DFT results

- oxygen interstitial in melt-quenched amorphous InGaZnO₄ (3 K/ps), at a site where it rests at charge 0 as a peroxide ion, with O bonded to Zn at 2.05 Å, In at 2.24 Å, In at 2.26 Å, and O bonded to In at 2.13 Å, In at 2.17 Å: HISS (remark: a learned potential made the glass; not checked against measurements, and a related check on crystals missed; one site in one model; includes a lasting rearrangement of the glass) transition level below conduction band (0/-2) 1.37 eV, transition level above valence band (0/-2) 2.22 eV